Computed values

SrZr0.5Sn0.5O3–SrZr0.75Sn0.25O3 heterointerface, (001) orientation, at the in-plane lattice constant of SrZr0.5Sn0.5O3; a dielectric-dependent hybrid with spin–orbit coupling; VBO (SrZr0.5Sn0.5O3 − SrZr0.75Sn0.25O3): -0.096 eV; calculated E_g(SrZr0.5Sn0.5O3): 6.703 eV; calculated E_g(SrZr0.75Sn0.25O3): 6.281 eV
Hg0.3125Cd0.3125Mg0.375Se–GaSb heterointerface, (110) orientation, at the in-plane lattice constant of GaSb; HSE06 with spin–orbit coupling; VBO (Hg0.3125Cd0.3125Mg0.375Se − GaSb): -1.378 eV; calculated E_g(Hg0.3125Cd0.3125Mg0.375Se): 1.426 eV; calculated E_g(GaSb): 0.593 eV
La0.5Bi0.5Sc0.25Y0.75O3–LaGa0.5Y0.5O3 heterointerface, (001) orientation, at the in-plane lattice constant of LaGa0.5Y0.5O3; a dielectric-dependent hybrid with spin–orbit coupling; VBO (La0.5Bi0.5Sc0.25Y0.75O3 − LaGa0.5Y0.5O3): 0.377 eV; calculated E_g(La0.5Bi0.5Sc0.25Y0.75O3): 4.091 eV; calculated E_g(LaGa0.5Y0.5O3): 6.672 eV
KNbO3–PbSnO3 heterointerface, (001) orientation, at the in-plane lattice constant of KTaO3; a dielectric-dependent hybrid with spin–orbit coupling; VBO (KNbO3 − PbSnO3): -0.411 eV; calculated E_g(KNbO3): 2.902 eV; calculated E_g(PbSnO3): 3.183 eV
InGaN (In fraction 0.25)–GaN heterointerface, (0001) orientation, at the in-plane lattice constant of GaN; HSE06 with spin–orbit coupling (remark: this method failed a lab check: barrier for holes); VBO (In0.25Ga0.75N − GaN): 0.271 eV
β-AlGaO3–β-Al0.5In0.25Ga1.25O3 heterointerface, (−201) orientation, at the in-plane lattice constant of β-Ga2O3; a dielectric-dependent hybrid with spin–orbit coupling (remark: this method failed a lab check: barrier for holes); VBO (β-AlGaO3 − β-Al0.5In0.25Ga1.25O3): -0.349 eV
Ba0.5Sr0.5ZrO3/Ba0.5Sr0.5HfO3 on Ba0.5Sr0.5ZrO3(001); a dielectric-dependent hybrid with spin–orbit coupling; VBO (Ba0.5Sr0.5ZrO3 − Ba0.5Sr0.5HfO3): 0.024 eV; calculated E_g(Ba0.5Sr0.5ZrO3): 5.496 eV; calculated E_g(Ba0.5Sr0.5HfO3): 5.979 eV
AlAs0.5625P0.25Sb0.1875–Ge heterointerface, (110) orientation, at the in-plane lattice constant of Ge; HSE06 with spin–orbit coupling; VBO (AlAs0.5625P0.25Sb0.1875 − Ge): -0.945 eV; calculated E_g(AlAs0.5625P0.25Sb0.1875): 1.558 eV; calculated E_g(Ge): 0.716 eV
La0.5Bi0.5ScO3–BaZr0.5Ti0.5O3 heterointerface, (001) orientation, at the in-plane lattice constant of PrScO3; a dielectric-dependent hybrid with spin–orbit coupling; VBO (La0.5Bi0.5ScO3 − BaZr0.5Ti0.5O3): 0.924 eV; calculated E_g(La0.5Bi0.5ScO3): 3.840 eV; calculated E_g(BaZr0.5Ti0.5O3): 4.104 eV
GaAs–MgS heterointerface, (110) orientation, at the in-plane lattice constant of Ge; HSE06 with spin–orbit coupling; VBO (GaAs − MgS): 2.689 eV; calculated E_g(GaAs): 1.306 eV; calculated E_g(MgS): 4.534 eV
KTa0.5Nb0.5O3–K0.5Na0.5NbO3 heterointerface, (001) orientation, at the in-plane lattice constant of SrTiO3; a dielectric-dependent hybrid with spin–orbit coupling; VBO (KTa0.5Nb0.5O3 − K0.5Na0.5NbO3): -0.117 eV; calculated E_g(KTa0.5Nb0.5O3): 3.378 eV; calculated E_g(K0.5Na0.5NbO3): 3.110 eV
SrZr0.5Sn0.5O3–PbSnO3 heterointerface, (001) orientation, at the in-plane lattice constant of LaLuO3; a dielectric-dependent hybrid with spin–orbit coupling; VBO (SrZr0.5Sn0.5O3 − PbSnO3): -1.021 eV; calculated E_g(SrZr0.5Sn0.5O3): 6.238 eV; calculated E_g(PbSnO3): 2.843 eV
AgNbO3–KNbO3 heterointerface, (001) orientation, at the in-plane lattice constant of AgNbO3; a dielectric-dependent hybrid with spin–orbit coupling; VBO (AgNbO3 − KNbO3): 0.763 eV; calculated E_g(AgNbO3): 2.263 eV; calculated E_g(KNbO3): 2.962 eV
AlGaN (Al fraction 0.875)–AlGaN (Al fraction 0.3125) heterointerface, (0001) orientation, at the in-plane lattice constant of AlN; HSE06 with spin–orbit coupling (remark: this method failed a lab check: barrier for holes); VBO (Al0.875Ga0.125N − Al0.3125Ga0.6875N): -0.574 eV
PbTiO3/KNbO3 on KNbO3(001); a dielectric-dependent hybrid with spin–orbit coupling; VBO (PbTiO3 − KNbO3): 1.000 eV; calculated E_g(PbTiO3): 2.359 eV; calculated E_g(KNbO3): 2.889 eV
HgMgS (Hg fraction 0.4375)–Al0.1875Ga0.8125P0.5625Sb0.4375 heterointerface, (110) orientation, at the in-plane lattice constant of Hg0.4375Mg0.5625S; HSE06 with spin–orbit coupling; VBO (Hg0.4375Mg0.5625S − Al0.1875Ga0.8125P0.5625Sb0.4375): -1.642 eV; calculated E_g(Hg0.4375Mg0.5625S): 2.231 eV